Calculated properties

## orthorhombic Cu₃Ni₃LiGe [No. 38]
MACE-MPA-0 (machine-learned potential) results
energy of formation: -0.09 eV/atom

## tetragonal Al₂NiTa [No. 119]
EAM (force field) results
remark: doubtful: it relaxed to a cell whose proportions differ from the given one's by over 8%
volume: 15.2 Å³/atom

## trigonal PbSi₃C₂Ge₂ [No. 156]
GFN1-xTB (tight binding) results
density of states within about 0.2 eV of the Fermi level: 0.215 states/eV per atom
elastic constant C11: 185.2 GPa
elastic constant C12: 115.7 GPa
elastic constant C13: 44.34 GPa
elastic constant C33: 174.4 GPa
elastic constant C44: -14.03 GPa

## B2PSb [R3m]
r2SCAN results
lattice constant a: 3.469 Å
lattice constant c: 17.08 Å
density: 4.880 g/cm³
mean distance to the nearest neighbour: 2.033 Å

## hexagonal ScLiS₂ [No. 187]
PBE0 results
theoretical smallest direct gap: 2.632 eV

## orthorhombic WHfO₅ [No. 31], (010)-plane biaxial strain: -1%
PBEsol results
longest distance from Hf to its first shell of neighbours: 2.070 Å
strain normal to the (010) plane: 0.523 %

## Pb2TiSnO6 [Amm2]
PBE results
energy of formation: -1.85 eV/atom

## SbFeO2F2 [C2/c], -1% biaxial strain in the (100) plane
r2SCAN results
net moment: 0.00 μB/atom